Computed values

HSE06 run on Ba3MgTaNbO9 in P3m1, neutral Ba interstitial, 30-atom cell, from the pure elements (remark: doubtful: it includes the strain energy of another functional's geometry) finished: E_form = 8.25 eV